rev-vdW-DF2 predicts that CC(CF3)O adsorbed on Ir(100) has a shortest C–Ir bond length between adsorbate and surface of 1.94 Å, a shortest O–Ir bond length between adsorbate and surface of 2.04 Å, a maximum C-C bond length within the adsorbate of 1.53 Å, an intra-adsorbate C–O bond length of 1.34 Å and an intra-adsorbate C–F bond length of 1.35 Å.